DFT results

Calculations on the gas-phase reaction ClF$_3$⁻ → ClF$_2$ + F⁻ with ωB97M-V//ωB97X-D3(BJ) (remark: not checked against measurements) yield a dissociation energy at 0 K of 2.15 eV.
With ωB97M-V/SMD//B3LYP-D4, we obtain for the first transition state in the aqueous oxidation of the Ge-Si bond of GeH(SiH3)(OH)-SiH3 (a cluster model of SiGe) by HO2⁻ (3 further explicit waters, etchant at 1 mol/L, multistep oxidation; at this point: Si-O forms) (remark: the vibrations don't confirm a saddle) a Ge-Si Wiberg bond order (bond to the leaving group) of 0.97, an intrinsic atomic orbital charge on the central Ge of 0.48 e and an intrinsic atomic orbital charge on the leaving Si of 0.43 e.
Calculations on the reaction O-H* + RuCp2 → O-Ru(C5H5)* + CpH (RuCp2 = bis(cyclopentadienyl)ruthenium) at a full inhibitor layer of bis(dimethylamino)dimethylsilane (bound by SiMe2(NMe2)2 + H* → SiC4H12N* + C2H7N; 2.1 per nm²), less one molecule per cell, on OH-terminated amorphous SiO$_2$ (4.1 OH nm⁻²) (1.45 nm² surface unit cell, gas-phase pressure of 10 Pa) with transition-state theory on rev-vdW-DF2//r2SCAN+rVV10 (remark: not checked against measurements; one patch of a glass that a learned potential made; the reference layer relaxed to a lower form; the slab has a lower form; with estimated vibrations) yield a log10 of the net rate per site in s⁻¹, ignoring competing reactions (150 °C) of -21.6, a log10 of the net rate per site in s⁻¹, ignoring competing reactions (250 °C) of -17.6 and a log10 of the net rate per site in s⁻¹, ignoring competing reactions (350 °C) of -14.9.
Calculations on SiClCH3(a) → SiCH3(a) + Cl(a) on the Si-terminated (110) face of Mo3Si with rev-vdW-DF2 (remark: not checked against measurements) yield a reaction energy (each species adsorbed separately) of 0.00 eV.
Calculations on Sn on Cd's site in wurtzite CdSe (space group P63mc) with r2SCAN+rVV10 (remark: this charge state isn't settled) yield a Bader charge of the Sn atom (defect charge +2) of 1.35 e and a Bader charge of the Sn atom (defect charge 0) of 0.94 e.
With rev-vdW-DF2, we obtain for AsH$_3$ on the bare ruthenium (0001) surface (molecularly adsorbed at 0.99 per nm²) (remark: at best metastable, as a reacted form is lower in r2SCAN+rVV10) a shortest bond from adsorbate As to surface Ru of 2.44 Å.
Calculations on an O atom (in MoO2; bonded to Mo) of the adsorbed product of the step MoO2Cl* → MoO2* + Cl* (earlier: MoO2Cl2 dissociates at its bond to Cl) on bare Cu(111) (coverage 1.14 per nm²) with r2SCAN ΔSCF on r2SCAN+rVV10 geometries (remark: not checked against measurements; the product may have lower forms) yield a core-level O 1s binding-energy shift (relative to O bonded to Mo in gaseous MoO2Cl2, after adding the adsorbate-free surface's work function) of -4.43 eV, an initial-state part of the O 1s shift (relative to O bonded to Mo in gaseous MoO2Cl2, after adding the adsorbate-free surface's work function) of -1.51 eV and a final-state (screening) part of the O 1s shift (relative to O bonded to Mo in gaseous MoO2Cl2, after adding the adsorbate-free surface's work function) of -2.92 eV.
Calculations on the etch step (*O)(*Si)(*SiCl)SiCl + Cl2(g) → (*O)(*Si)SiCl2 + *SiCl2 (Cl2 breaking the Si-Si dimer bond; O inserted in one of its back bonds) on Si(100)-(2×1), with one Cl on each dimer atom (1.18 nm² cell) with HSE06-D3(BJ)//r2SCAN+rVV10 (remark: r2SCAN+rVV10 missed its lab check on barriers; a lower path may exist) yield an activation barrier (from the adsorbed state) of 0.77 eV, a transition-state energy (relative to the separated reactants) of 0.56 eV and an overall barrier (largest rise from any state to a later one) of 0.77 eV.